Relaxed structures from a DFT study of Si on B's site next to Si on B's site in BN (F-43m)

They can include metastable forms and reference structures, such as a clean host or a free molecule. Learned potentials proposed many of the starting structures, and made any amorphous part.

A periodic cell (B126N128Si2, charge +2), relaxed in HSE06:
256
Lattice="-7.1926 7.1926 7.1926 7.1926 -7.1926 7.1926 7.1926 7.1926 -7.1926" pbc="T T T"
N 6.275 6.276 -4.529
B 7.156 7.157 -3.676
B 3.594 3.595 -3.591
B 8.998 5.346 -3.643
B 5.379 5.38 -3.604
B 5.345 8.999 -3.643
N 8.019 6.221 -2.772
N 6.221 8.02 -2.772
N 6.277 4.478 -2.699
N 9.892 4.489 -2.699
N 4.477 6.277 -2.699
N 4.488 9.893 -2.699
B 5.382 3.582 -1.796
B 8.99 3.583 -1.799
B 7.151 5.346 -1.795
B 3.582 5.383 -1.796
B 5.345 7.152 -1.795
B 3.582 8.991 -1.799
N 11.687 0.9 -0.901
N 2.695 2.696 -0.9
N 6.292 2.694 -0.899
N 9.889 2.696 -0.9
N 4.49 4.491 -0.898
N 8.089 4.49 -0.897
N 2.693 6.293 -0.899
N 6.285 6.286 -0.897
N 4.489 8.09 -0.897
N 2.695 9.889 -0.9
N 0.899 11.688 -0.901
B 7.195 0.003 -0.002
B 10.786 0.003 -0.004
B 1.797 1.798 -0.007
B 5.396 1.795 -0.004
B 8.987 1.795 -0.002
B 12.586 1.797 -0.006
B 3.593 3.594 -0.003
B 7.185 3.584 0.006
B 10.792 3.583 0.001
B 8.988 5.344 0.046
B 1.794 5.397 -0.004
B 5.378 5.379 0.011
B 0.002 7.196 -0.002
B 3.583 7.185 0.006
B 1.795 8.987 -0.002
B 5.343 8.989 0.046
B 0.003 10.786 -0.004
B 3.583 10.792 0.001
B 1.797 12.586 -0.007
B 7.15 7.15 0.072
N 4.496 -0.897 0.897
N 8.093 -0.896 0.9
N 2.699 0.899 0.894
N 6.298 0.898 0.894
N 9.884 0.9 0.894
N 13.483 0.899 0.894
N 0.898 2.699 0.894
N 4.5 2.697 0.892
N 8.089 2.694 0.9
N 11.686 2.695 0.897
N -0.898 4.496 0.897
N 2.696 4.5 0.892
N 6.29 4.491 0.902
N 9.891 4.476 0.917
N 0.897 6.298 0.894
N 4.49 6.291 0.902
N 8.089 6.277 0.918
N -0.897 8.093 0.9
N 2.694 8.09 0.9
N 6.277 8.09 0.918
N 0.9 9.885 0.894
N 4.476 9.891 0.917
N 2.695 11.687 0.897
N 0.899 13.484 0.894
B 7.196 -1.786 1.81
B 10.788 -1.794 1.799
B 1.803 -0.005 1.777
B 5.407 0 1.787
B 8.989 0.003 1.798
B 12.573 -0.003 1.775
B -0.006 1.803 1.777
B 3.61 1.8 1.775
B 7.193 1.795 1.798
B 10.775 1.798 1.787
B 1.8 3.61 1.775
B 5.394 3.592 1.799
B 8.986 3.584 1.81
B -0.001 5.408 1.787
B 3.592 5.395 1.799
B 7.184 5.379 1.817
B -1.786 7.197 1.81
B 1.795 7.194 1.798
B 5.378 7.185 1.817
B 0.002 8.989 1.798
B 3.583 8.986 1.81
B -1.795 10.789 1.799
B 1.797 10.775 1.787
B -0.003 12.573 1.775
N 4.496 -2.698 2.698
N 8.093 -2.692 2.703
N 2.7 -0.903 2.69
N 6.297 -0.895 2.7
N 9.887 -0.899 2.697
N 0.898 0.899 2.685
N 4.513 0.9 2.679
N 8.091 0.899 2.698
N 11.669 0.898 2.679
N -0.903 2.7 2.69
N 2.714 2.715 2.664
N 6.295 2.697 2.697
N 9.886 2.693 2.7
N -2.699 4.496 2.698
N 0.899 4.514 2.679
N 4.498 4.499 2.695
N 8.089 4.49 2.703
N -0.896 6.297 2.7
N 2.696 6.296 2.697
N 6.291 6.291 2.702
N -2.692 8.094 2.703
N 0.898 8.092 2.698
N 4.489 8.09 2.703
N -0.899 9.887 2.697
N 2.693 9.886 2.7
N 0.898 11.67 2.679
B 3.644 -0.008 3.549
B 1.833 1.834 3.517
B -0.009 3.645 3.549
B 7.196 -3.596 3.6
B 5.406 -1.804 3.592
B 8.989 -1.796 3.601
B 7.196 0.001 3.598
B 10.774 -0.003 3.592
B 5.408 1.801 3.592
B 8.986 1.796 3.598
B 3.61 3.611 3.589
B 7.193 3.594 3.601
B 10.776 3.602 3.592
B -1.805 5.406 3.592
B 1.8 5.409 3.592
B 5.395 5.396 3.601
B 8.986 5.394 3.6
B -3.596 7.196 3.6
B 0.001 7.196 3.598
B 3.594 7.193 3.601
B 7.19 7.191 3.602
B -1.797 8.99 3.601
B 1.796 8.987 3.598
B 5.393 8.987 3.6
B -0.003 10.774 3.592
B 3.602 10.777 3.592
N 2.769 0.971 4.421
N 0.97 2.769 4.421
N 8.091 -4.497 4.496
N 6.296 -2.699 4.495
N 9.885 -2.701 4.497
N 4.501 -0.902 4.494
N 8.092 -0.898 4.497
N 6.295 0.9 4.496
N 9.887 0.898 4.496
N 4.512 2.713 4.493
N 8.091 2.696 4.497
N -0.903 4.502 4.494
N 2.713 4.513 4.493
N 6.297 4.499 4.497
N 9.886 4.497 4.495
N -2.7 6.297 4.495
N 0.9 6.295 4.496
N 4.498 6.297 4.497
N -0.899 8.092 4.497
N 2.695 8.091 4.497
N -2.701 9.886 4.497
N 0.897 9.888 4.496
N 4.497 9.886 4.495
B 5.408 -3.61 5.392
B 8.988 -3.599 5.395
B 3.647 -1.849 5.392
B 7.195 -1.799 5.393
Si 1.844 -0.047 5.383
B 5.408 0 5.394
B 8.987 -0.001 5.395
Si -0.048 1.845 5.383
B 3.645 1.839 5.398
B 7.195 1.799 5.395
B -1.85 3.647 5.392
B 1.838 3.645 5.398
B 5.408 3.608 5.396
B 8.987 3.597 5.393
B -3.611 5.408 5.392
B -0.001 5.408 5.394
B 3.607 5.408 5.396
B 7.194 5.397 5.395
B -1.799 7.196 5.393
B 1.798 7.196 5.395
B 5.396 7.195 5.395
B -3.599 8.988 5.395
B -0.001 8.987 5.395
B 3.596 8.987 5.393
N 6.298 -4.5 6.291
N 4.515 -2.718 6.294
N 8.09 -2.697 6.292
N 6.294 -0.899 6.293
N 4.501 0.901 6.295
N 8.091 0.899 6.292
N 2.704 2.705 6.296
N 6.296 2.698 6.293
N -2.719 4.516 6.294
N 0.9 4.501 6.295
N 4.499 4.5 6.294
N -4.501 6.298 6.291
N -0.899 6.295 6.293
N 2.698 6.297 6.293
N 6.294 6.295 6.293
N -2.698 8.091 6.292
N 0.898 8.092 6.292
N 2.785 -0.987 6.374
N 0.898 0.899 6.419
N -0.988 2.785 6.374
B 7.193 -3.596 7.186
B 5.407 -1.802 7.194
B 3.646 0.002 7.238
B 5.406 1.805 7.199
B 0.001 3.647 7.238
B 3.611 3.612 7.204
B -1.802 5.407 7.194
B 1.805 5.407 7.199
B 5.397 5.397 7.189
B -3.596 7.193 7.186
B 1.84 1.84 7.265
N 4.514 -0.901 8.109
N 2.713 0.901 8.111
N 0.9 2.713 8.111
N 4.499 2.7 8.095
N -0.901 4.514 8.109
N 2.699 4.5 8.095
N 6.293 4.49 8.085
N 4.49 6.294 8.085
B 5.387 -3.589 8.98
B 3.598 -1.801 9.001
B 1.8 -0.003 9.011
B -0.003 1.801 9.011
B 3.611 1.806 9.01
B -1.801 3.598 9.001
B 1.805 3.612 9.01
B -3.59 5.387 8.98
N 2.697 -0.9 9.893
N 0.898 0.899 9.892
N -0.9 2.698 9.893
N 2.699 2.699 9.895
N 4.491 4.492 9.888
B 1.799 1.8 10.795
N 0.898 -0.898 11.688
N -0.899 0.899 11.688
N 2.695 0.899 11.688
B 1.795 0.002 12.586
B 0.002 1.796 12.586
N 0.898 0.899 13.485
B 0 0 14.378

A periodic cell (B126N128Si2, charge +1, net moment 1 μB), relaxed in HSE06:
256
Lattice="-7.1926 7.1926 7.1926 7.1926 -7.1926 7.1926 7.1926 7.1926 -7.1926" pbc="T T T"
N 4.495 4.495 -4.496
N 8.094 4.471 -4.471
N 6.291 6.291 -4.49
N 4.47 8.094 -4.471
B 7.193 3.582 -3.583
B 10.787 3.594 -3.595
B 5.39 5.39 -3.589
B 8.996 5.379 -3.574
B 3.582 7.193 -3.583
B 7.19 7.19 -3.581
B 5.379 8.996 -3.574
N 8.091 2.69 -2.691
N 6.293 4.493 -2.694
N 9.891 4.488 -2.688
N 4.493 6.293 -2.694
N 8.091 6.29 -2.692
N 2.69 8.091 -2.691
N 6.29 8.092 -2.692
N 4.487 9.891 -2.688
B 7.194 1.795 -1.795
B 10.78 1.802 -1.803
B 5.4 3.597 -1.798
B 8.988 3.592 -1.793
B 3.597 5.4 -1.798
B 7.192 5.393 -1.794
B 1.794 7.194 -1.795
B 5.392 7.192 -1.794
B 3.592 8.989 -1.793
B 1.802 10.78 -1.803
N 8.091 0.899 -0.897
N 11.68 0.903 -0.901
N 2.743 2.743 -0.942
N 6.294 2.696 -0.899
N 9.886 2.697 -0.898
N 4.504 4.504 -0.898
N 8.09 4.494 -0.898
N 2.696 6.294 -0.899
N 6.295 6.295 -0.898
N 0.899 8.092 -0.897
N 4.494 8.09 -0.898
N 2.697 9.887 -0.898
N 0.903 11.68 -0.901
B 7.195 0 0
B 10.78 0.001 0.001
B 5.403 1.797 0.001
B 8.988 1.798 0
B 12.535 1.835 0.003
B 3.621 3.621 0.003
B 7.193 3.595 -0.001
B 10.775 3.608 -0.001
B 1.797 5.403 0.001
B 5.4 5.4 0
B 8.987 5.396 -0.002
B 0 7.195 0
B 3.595 7.194 -0.001
B 1.798 8.988 0
B 5.396 8.988 -0.002
B 0.001 10.78 0.001
B 3.608 10.775 -0.001
B 1.835 12.535 0.003
Si 0.059 0.059 0.054
Si 1.739 1.739 0.054
N 8.092 -0.897 0.897
N 11.68 -0.9 0.903
N 6.295 0.898 0.9
N 9.887 0.901 0.9
N 4.503 2.698 0.903
N 8.091 2.695 0.897
N 2.698 4.503 0.903
N 6.294 4.495 0.897
N 9.884 4.5 0.896
N 0.897 6.296 0.9
N 4.495 6.295 0.897
N -0.897 8.092 0.897
N 2.695 8.091 0.897
N 0.9 9.888 0.9
N 4.5 9.884 0.896
N -0.9 11.68 0.903
N 2.811 0.817 0.984
N 13.372 0.981 0.984
N 0.817 2.811 0.984
N 0.981 13.372 0.984
B 10.781 -1.801 1.801
B 5.409 -0.005 1.805
B 8.988 0.001 1.798
B 12.535 0 1.839
B 3.648 1.798 1.839
B 7.195 1.797 1.798
B 10.774 1.803 1.805
B 1.798 3.648 1.839
B 5.402 3.6 1.801
B 8.988 3.593 1.792
B -0.005 5.409 1.805
B 3.599 5.402 1.801
B 7.193 5.392 1.79
B 1.797 7.195 1.798
B 5.391 7.193 1.79
B 0.001 8.988 1.798
B 3.593 8.988 1.792
B -1.802 10.781 1.801
B 1.802 10.775 1.805
B 0 12.535 1.839
B 1.835 -0.037 1.86
B -0.037 1.835 1.86
N 2.719 -0.921 2.736
N 6.298 -0.9 2.699
N 9.886 -0.897 2.697
N 0.899 0.899 2.712
N 4.52 0.897 2.722
N 8.091 0.899 2.697
N -0.921 2.719 2.736
N 2.699 2.699 2.702
N 6.297 2.695 2.697
N 9.885 2.698 2.699
N 0.896 4.52 2.722
N 4.496 4.496 2.697
N 8.091 4.486 2.685
N -0.9 6.299 2.699
N 2.695 6.297 2.697
N 6.29 6.29 2.686
N 0.899 8.092 2.697
N 4.486 8.092 2.685
N -0.897 9.886 2.697
N 2.698 9.885 2.699
B 5.397 -1.797 3.598
B 8.988 -1.79 3.589
B 3.611 -0.005 3.619
B 7.195 0.001 3.598
B 1.801 1.801 3.611
B 5.408 1.797 3.609
B 8.988 1.797 3.598
B -0.005 3.611 3.619
B 3.6 3.601 3.604
B 7.195 3.589 3.589
B 10.786 3.595 3.598
B -1.797 5.397 3.598
B 1.797 5.409 3.609
B 5.393 5.393 3.589
B 8.994 5.375 3.571
B 0.001 7.195 3.598
B 3.588 7.195 3.589
B 7.186 7.186 3.569
B -1.791 8.988 3.589
B 1.796 8.988 3.598
B 5.375 8.994 3.571
N 6.293 -2.694 4.491
N 9.89 -2.687 4.485
N 4.503 -0.9 4.505
N 8.091 -0.897 4.495
N 2.7 0.899 4.501
N 6.301 0.9 4.502
N 0.899 2.701 4.501
N 4.498 2.697 4.498
N 8.092 2.695 4.495
N -0.901 4.503 4.505
N 2.697 4.498 4.498
N 6.293 4.485 4.485
N 9.89 4.492 4.491
N -2.694 6.293 4.491
N 0.9 6.301 4.502
N 4.485 6.293 4.485
N 8.094 6.265 4.454
N -0.897 8.091 4.495
N 2.695 8.092 4.495
N 6.264 8.094 4.454
N -2.687 9.89 4.485
N 4.491 9.89 4.491
B 5.385 -3.587 5.386
B 8.987 -3.567 5.366
B 3.596 -1.798 5.398
B 7.188 -1.789 5.39
B 1.798 0 5.398
B 5.398 0.002 5.399
B -0.001 1.798 5.399
B 3.598 1.799 5.399
B 7.196 1.797 5.397
B -1.798 3.596 5.398
B 1.799 3.598 5.399
B 5.394 3.591 5.395
B -3.588 5.386 5.386
B 0.002 5.399 5.399
B 3.591 5.394 5.395
B 7.195 5.365 5.366
B -1.79 7.188 5.39
B 1.796 7.196 5.397
B 5.365 7.196 5.366
B -3.568 8.988 5.366
N 6.291 -4.493 6.288
N 4.492 -2.694 6.293
N 8.088 -2.69 6.291
N 2.696 -0.898 6.293
N 6.293 -0.896 6.295
N 0.899 0.899 6.293
N 4.496 0.901 6.294
N -0.899 2.696 6.293
N 2.696 2.696 6.294
N 6.295 2.697 6.294
N -2.694 4.492 6.293
N 0.9 4.497 6.294
N 4.486 4.487 6.295
N 6.247 6.248 6.251
N -4.494 6.291 6.288
N -0.896 6.293 6.295
N 2.697 6.295 6.294
N -2.69 8.088 6.291
B 7.155 -3.544 7.195
B 5.382 -1.784 7.192
B 0 0.001 7.191
B 3.594 0.003 7.191
B 1.797 1.798 7.191
B 5.395 1.797 7.192
B 0.003 3.594 7.191
B 3.591 3.591 7.192
B -1.785 5.383 7.192
B 1.797 5.396 7.192
B 5.37 5.37 7.196
B -3.544 7.156 7.195
N 4.472 -4.473 8.095
N 6.271 -2.674 8.095
N 0.898 -0.899 8.088
N 4.491 -0.893 8.088
N -0.899 0.898 8.088
N 2.697 0.9 8.088
N 0.9 2.697 8.088
N 4.495 2.696 8.09
N -4.473 4.472 8.095
N -0.893 4.491 8.088
N 2.696 4.496 8.09
N -2.674 6.271 8.095
B 5.378 -3.58 9.001
B 3.593 -1.795 8.985
B 1.799 -0.001 8.982
B 5.397 0.003 8.985
B -0.002 1.799 8.982
B 3.599 1.797 8.983
B -1.796 3.594 8.985
B 1.797 3.599 8.983
B -3.581 5.378 9.001
B 0.003 5.397 8.985
N 4.489 -2.691 9.893
N 2.7 -0.902 9.879
N 0.899 0.899 9.88
N 4.504 0.899 9.878
N -0.902 2.7 9.879
N 2.701 2.701 9.879
N -2.691 4.489 9.893
N 0.899 4.504 9.878
B 3.615 -0.003 10.763
B 1.804 1.804 10.761
B -0.004 3.615 10.763
B 3.598 3.598 10.782
N 2.726 0.897 11.647
N 0.896 2.726 11.647
B 1.834 -0.036 12.473
B -0.036 1.834 12.474
N 0.899 0.899 13.21

A periodic cell (B126N128Si2), relaxed in HSE06:
256
Lattice="-7.1926 7.1926 7.1926 7.1926 -7.1926 7.1926 7.1926 7.1926 -7.1926" pbc="T T T"
N 8.094 4.463 -4.464
N 6.29 6.29 -4.49
N 4.463 8.095 -4.464
B 7.194 3.581 -3.581
B 10.79 3.593 -3.593
B 5.392 5.392 -3.592
B 8.998 5.381 -3.578
B 3.581 7.194 -3.581
B 5.381 8.998 -3.578
B 3.592 10.79 -3.593
N 8.091 2.688 -2.689
N 6.292 4.492 -2.694
N 9.892 4.486 -2.687
N 4.491 6.293 -2.694
N 8.092 6.289 -2.692
N 6.288 8.092 -2.692
N 4.486 9.893 -2.687
B 7.193 1.795 -1.795
B 5.396 3.596 -1.798
B 8.99 3.591 -1.793
B 3.596 5.396 -1.798
B 7.192 5.392 -1.797
B 1.794 7.194 -1.795
B 5.392 7.192 -1.797
B 3.591 8.99 -1.793
N 8.091 0.899 -0.896
N 11.677 0.903 -0.903
N 2.722 2.722 -0.926
N 6.294 2.696 -0.899
N 9.886 2.697 -0.898
N 4.499 4.499 -0.899
N 8.09 4.493 -0.899
N 2.695 6.294 -0.899
N 6.293 6.294 -0.9
N 0.899 8.092 -0.896
N 4.493 8.091 -0.899
N 2.696 9.887 -0.898
N 0.902 11.678 -0.903
B 7.194 0.001 0
B 10.783 0.001 0.001
B 5.4 1.798 0.001
B 8.989 1.798 0
B 12.533 1.827 0.009
B 3.604 3.605 0.001
B 7.192 3.595 -0.002
B 10.776 3.607 0.001
B 1.797 5.4 0.001
B 5.396 5.396 -0.003
B 8.988 5.396 -0.003
B 0 7.194 0
B 3.594 7.193 -0.002
B 1.797 8.989 0
B 5.396 8.988 -0.003
B 0 10.783 0.001
B 3.607 10.777 0.001
B 1.827 12.534 0.009
Si 0.132 0.133 0.094
Si 1.665 1.666 0.094
N 8.092 -0.896 0.896
N 11.676 -0.902 0.903
N 6.296 0.897 0.901
N 9.887 0.901 0.901
N 4.507 2.7 0.903
N 8.09 2.694 0.896
N 11.66 2.723 0.904
N 2.7 4.507 0.903
N 6.294 4.495 0.895
N 9.882 4.5 0.895
N 0.897 6.296 0.901
N 4.494 6.295 0.895
N 8.09 6.294 0.893
N -0.896 8.093 0.896
N 2.694 8.091 0.896
N 6.293 8.09 0.893
N 0.9 9.887 0.901
N 4.5 9.883 0.895
N -0.903 11.677 0.903
N 2.723 11.66 0.904
N 2.852 0.823 0.991
N 13.331 0.975 0.991
N 0.823 2.852 0.991
N 0.974 13.331 0.991
B 1.82 -0.022 1.826
B 5.408 -0.006 1.807
B 8.989 0.001 1.798
B 12.528 0.004 1.835
B -0.023 1.82 1.825
B 3.655 1.794 1.835
B 7.194 1.797 1.798
B 10.775 1.804 1.807
B 5.4 3.599 1.798
B 8.986 3.593 1.791
B 1.794 3.656 1.835
B -0.006 5.408 1.807
B 3.599 5.4 1.798
B 7.191 5.391 1.787
B 1.797 7.194 1.798
B 5.39 7.192 1.787
B 0.001 8.99 1.798
B 3.592 8.987 1.791
B 1.804 10.775 1.807
B 0.003 12.528 1.835
N 2.719 -0.921 2.734
N 6.301 -0.901 2.7
N 9.886 -0.897 2.698
N 0.899 0.899 2.719
N 4.527 0.896 2.729
N 8.091 0.899 2.697
N -0.921 2.719 2.734
N 2.7 2.701 2.703
N 6.297 2.696 2.698
N 9.882 2.7 2.7
N 0.896 4.528 2.729
N 4.496 4.496 2.696
N 8.09 4.484 2.681
N -0.902 6.301 2.7
N 2.695 6.298 2.698
N 6.288 6.288 2.681
N 0.899 8.092 2.697
N 4.483 8.091 2.681
N -0.898 9.886 2.698
N 2.699 9.883 2.7
B 5.398 -1.799 3.599
B 8.989 -1.793 3.59
B -0.001 0 3.607
B 3.609 -0.008 3.615
B 7.196 0 3.599
B 1.798 1.799 3.607
B 5.409 1.796 3.611
B 8.987 1.798 3.599
B -0.008 3.61 3.615
B 3.598 3.599 3.601
B 7.193 3.591 3.59
B -1.8 5.398 3.599
B 1.796 5.41 3.611
B 5.392 5.393 3.59
B 8.991 5.374 3.568
B 0 7.196 3.599
B 3.591 7.194 3.59
B 7.184 7.184 3.566
B -1.793 8.99 3.59
B 1.798 8.987 3.599
B 5.373 8.991 3.568
N 8.093 6.255 4.439
N 6.254 8.093 4.439
N 6.294 -2.695 4.491
N 9.89 -2.69 4.486
N 4.504 -0.902 4.506
N 8.092 -0.897 4.495
N 2.702 0.899 4.501
N 6.303 0.899 4.504
N 9.88 0.899 4.504
N 0.898 2.702 4.501
N 4.499 2.698 4.499
N 8.091 2.696 4.495
N -0.902 4.505 4.506
N 2.698 4.499 4.499
N 6.293 4.488 4.486
N 9.888 4.493 4.491
N -2.695 6.295 4.491
N 0.899 6.303 4.504
N 4.488 6.293 4.486
N -0.898 8.092 4.495
N 2.695 8.092 4.495
N -2.69 9.89 4.486
N 4.493 9.889 4.491
B 5.393 -3.595 5.391
B 8.988 -3.581 5.375
B 3.598 -1.801 5.398
B 7.191 -1.793 5.391
B 1.799 -0.001 5.395
B 5.399 0 5.399
B -0.001 1.799 5.395
B 3.598 1.798 5.396
B 7.196 1.797 5.398
B -1.801 3.599 5.398
B 1.798 3.599 5.396
B 5.394 3.595 5.394
B 8.992 3.591 5.391
B -3.595 5.393 5.391
B 0 5.4 5.399
B 3.595 5.395 5.394
B 7.194 5.38 5.375
B -1.793 7.191 5.391
B 1.797 7.196 5.398
B 5.379 7.195 5.375
B -3.582 8.989 5.375
B 3.59 8.992 5.391
N 6.297 -4.499 6.291
N 4.494 -2.696 6.294
N 8.088 -2.687 6.289
N 2.697 -0.899 6.293
N 6.294 -0.896 6.295
N 0.899 0.899 6.292
N 4.497 0.9 6.294
N -0.9 2.697 6.293
N 2.697 2.697 6.293
N 6.295 2.697 6.293
N -2.696 4.494 6.294
N 0.9 4.497 6.294
N 4.491 4.492 6.294
N -4.499 6.297 6.291
N -0.896 6.294 6.295
N 2.696 6.295 6.293
N 6.268 6.269 6.267
N -2.687 8.088 6.289
B 7.163 -3.543 7.202
B 5.383 -1.786 7.194
B 0 0 7.188
B 3.594 0.003 7.19
B 1.798 1.798 7.188
B 5.396 1.798 7.19
B 0.003 3.595 7.19
B 3.594 3.595 7.19
B -1.786 5.383 7.194
B 1.798 5.396 7.19
B 5.386 5.386 7.193
B -3.543 7.164 7.202
N 6.267 -2.669 8.097
N 4.49 -0.892 8.088
N 2.697 0.901 8.086
N 0.9 2.697 8.086
N 4.496 2.696 8.087
N -0.892 4.491 8.088
N 2.696 4.496 8.087
N -2.67 6.268 8.097
B 5.38 -3.582 9.003
B 3.593 -1.795 8.985
B 1.799 -0.001 8.981
B 5.398 0.004 8.984
B -0.001 1.799 8.981
B 3.6 1.799 8.98
B -1.795 3.593 8.985
B 1.799 3.6 8.98
B 5.391 3.591 8.991
B -3.583 5.381 9.003
B 0.004 5.398 8.984
B 3.59 5.392 8.991
N 4.487 -2.689 9.894
N 2.7 -0.902 9.875
N 0.899 0.899 9.876
N 4.507 0.9 9.873
N -0.902 2.7 9.875
N 2.702 2.703 9.874
N -2.69 4.488 9.894
N 0.9 4.507 9.873
N 4.494 4.495 9.889
B 3.617 0 10.76
B 1.806 1.807 10.758
B 0 3.617 10.76
B 3.598 3.598 10.783
N 2.736 0.898 11.632
N 0.897 2.736 11.632
B 1.824 -0.027 12.449
B -0.027 1.825 12.449
N 0.899 0.899 13.114
